First-principles data

We ran B2GP-PLYP-D3(BJ)//ωB97X-D3(BJ) on gaseous Mo(C2H4)(CO) (name: carbonyl(ethylene)molybdenum) (remark: not checked against measurements; a ground state's spin is unsure; this method's vertical and adiabatic electronic energies are in an impossible order, so at least one is poor) and found that its EA_adiab is 1.12 eV and its vertical detachment energy (VDE) of the anion is 0.95 eV.